First-principles data

compound; space group; theory; remark; E_f [eV atom⁻¹]; measured
Cs2LiAlI6; P4/mmm; PBEsol; -; -1.2; -
cubic Cl6GdLiRb2; Fm-3m; PBE+U; -; -2.5; -
monoclinic Cd2Cl3P3Ti2; C2/m; PET-OMat-S+D3(BJ) (machine-learned potential); -; -0.7; -
trigonal BGa2InSb4; P3m1; MACE-MPA-0 (machine-learned potential); -; 0.1; -
orthorhombic ordered TaW0.5Mo0.5Al6; Pmmm; r²SCAN; doubtful: it includes the strain energy of another functional's geometry; -0.3; -
tetragonal O5TaV; I4mm; PBEsol; doubtful; -2.4; -
orthorhombic Al2CoNi; Cmmm; PBEsol; -; -0.6; -
trigonal CGe2Si2Zr; P3m1; PBEsol; -; 0.1; -
orthorhombic O4ScTa; Cmc2_1; LDA; doubtful: it includes the strain energy of another functional's geometry; -3.4; -
monoclinic Cu6LiO12V5; C2; PBE+U; -; -1.6; -
tetragonal NiO; P4_2/mmc; revPBE; doubtful: it includes the strain energy of another functional's geometry; -0.7; NiO (NaCl type, Fm-3m): formation enthalpy = -58.4 kcal/mol (298 K)
tetragonal Al2CoIr; P4/mmm; SevenNet-l3i5 (machine-learned potential); -; -0.8; -
rhombohedral AlTi; R-3m; PBEsol; -; -0.2; AlTi (P4/mmm): formation enthalpy = -75 kJ/mol, or -0.39 eV/atom
monoclinic AsNb3P2; C2; r2SCAN+rVV10; -; -1.0; -
corundum-type In2O3; -; vdW-DF-C09; doubtful: it includes the strain energy of another functional's geometry; -1.8; formation enthalpy = -925.92 kJ/mol (α, 298 K)
alpha-AgF2; -; SevenNet-l3i5 (machine-learned potential); doubtful: it includes the strain energy of another functional's geometry; -1.2; formation enthalpy = -1.244 eV/atom (298 K)